DFT results

| compound | case | theory | remark | result |
|---|---|---|---|---|
| clean Rh(111) | ordered monolayer of the thiol C2H6S (R-SH → RS* + ½ H2, R = ethyl) | BEEF-vdW on rev-vdW-DF2 geometries | not checked against measurements; a small difference, which magnifies errors | reaction energy per added molecule (on going from 4.02 to 4.60 per nm², negative if favourable) -1.4 eV; reaction energy per added molecule (on going from 4.60 to 5.36 per nm², negative if favourable) -1.2 eV |
| bare NiAl(110) | ordered monolayer of the carboxylic acid C19H38O2 (R-COOH → RCOO* + ½ H2, R = octadecyl) | optB88-vdW on rev-vdW-DF2 geometries | not checked against measurements; a small difference, which magnifies errors | reaction energy per added molecule (on going from 3.46 to 4.33 per nm², negative if favourable) -4.1 eV |
| clean Re(0001) | ordered monolayer of the carboxylic acid C13H26O2 (R-COOH → RCOO* + ½ H2, R = dodecyl) | r2SCAN+rVV10 on rev-vdW-DF2 geometries | not checked against measurements; a small difference, which magnifies errors | reaction energy per added molecule (on going from 3.81 to 4.36 per nm², negative if favourable) -2.5 eV; reaction energy per added molecule (on going from 4.36 to 5.08 per nm², negative if favourable) -2.3 eV |
| clean Ir(111) | ordered monolayer of the carboxylic acid C12H22O2 (R-COOH → RCOO* + ½ H2, R = undec-10-enyl) | BEEF-vdW on rev-vdW-DF2 geometries | not checked against measurements; a thicker slab probably binds a little more strongly; a small difference, which magnifies errors | reaction energy per added molecule (on going from 3.93 to 4.49 per nm², negative if favourable) -0.4 eV; reaction energy per added molecule (on going from 4.49 to 5.24 per nm², negative if favourable) -0.6 eV |
| clean RuO2(110) surface | ordered monolayer of the thiol C4H10S (R-SH → RS* + H*, R = butyl, H* on a surface anion) | r2SCAN+rVV10 on rev-vdW-DF2 geometries | not checked against measurements; r2SCAN+rVV10's magnetism here may be an artefact; a small difference, which magnifies errors; at one density or more, without spin, though the layer may be magnetic | reaction energy per added molecule (on going from 2.55 to 3.40 per nm², negative if favourable) -1.6 eV; reaction energy per added molecule (on going from 3.40 to 5.10 per nm², negative if favourable) -1.9 eV |
| bare tetragonal SrTiO3(001), SrO-ended | ordered monolayer of the alcohol C10H5F17O (R-OH → RO* + H*, R = 1H,1H,2H,2H-perfluorodecyl, H* on a surface anion) | r2SCAN+rVV10 on rev-vdW-DF2 geometries | not checked against measurements; a small difference, which magnifies errors | reaction energy per added molecule (on going from 1.65 to 2.20 per nm², negative if favourable) -2.1 eV; reaction energy per added molecule (on going from 2.20 to 3.30 per nm², negative if favourable) -1.9 eV |
| clean rutile TiO2(110) | ordered monolayer of the amine C6H7N (R-NH2 → RNH2*, R = phenyl) | rev-vdW-DF2 | not checked against measurements; sensitive to the slab's thickness; a small difference, which magnifies errors | reaction energy per added molecule (on going from 2.61 to 3.49 per nm², negative if favourable) -0.9 eV |
| clean RuAl(110) surface | ordered monolayer of the phosphonic acid C4H11O3P (R-PO(OH)2 → RPO3* + H2, R = butyl) | rev-vdW-DF2 | not checked against measurements; r2SCAN+rVV10's magnetism here may be an artefact; a small difference, which magnifies errors; at one density or more, the molecules pull a cation off the surface, and may etch it | reaction energy per added molecule (on going from 3.19 to 3.99 per nm², negative if favourable) 0.6 eV |
| bare rutile SnO2(110) | ordered monolayer of the thiol C12H10S (R-SH → RS* + H*, R = biphenyl-4-yl, H* on a surface anion) | BEEF-vdW on rev-vdW-DF2 geometries | not checked against measurements; sensitive to the slab's thickness; a small difference, which magnifies errors | reaction energy per added molecule (on going from 2.33 to 3.11 per nm², negative if favourable) -1.0 eV; reaction energy per added molecule (on going from 3.11 to 4.66 per nm², negative if favourable) 0.1 eV |
| clean AlN(10-10) surface | ordered monolayer of the carboxylic acid C8H8O2 (R-COOH → RCOO* + H*, R = benzyl, H* on a surface anion) | optB88-vdW on rev-vdW-DF2 geometries | not checked against measurements; a small difference, which magnifies errors | reaction energy per added molecule (on going from 2.59 to 3.24 per nm², negative if favourable) -5.3 eV; reaction energy per added molecule (on going from 3.24 to 4.32 per nm², negative if favourable) -2.8 eV |
| clean Ni(111) | ordered monolayer of C6H6O (R-OH → RO* + ½ H2, R = phenyl) | r2SCAN+rVV10 on rev-vdW-DF2 geometries | not checked against measurements; a small difference, which magnifies errors; at one density or more, a ring has leant over, and binds through its carbons | reaction energy per added molecule (on going from 3.21 to 3.85 per nm², negative if favourable) -3.0 eV; reaction energy per added molecule (on going from 3.85 to 4.81 per nm², negative if favourable) 0.1 eV |
| clean GaN(10-10) surface | ordered monolayer of the amine C8H19N (R-NH2 → RNH2*, R = octyl) | rev-vdW-DF2 | not checked against measurements; a small difference, which magnifies errors; at one density or more, protons moved, so the layer isn't quite the equation's product | reaction energy per added molecule (on going from 2.43 to 3.04 per nm², negative if favourable) -3.7 eV; reaction energy per added molecule (on going from 3.04 to 4.06 per nm², negative if favourable) -1.9 eV |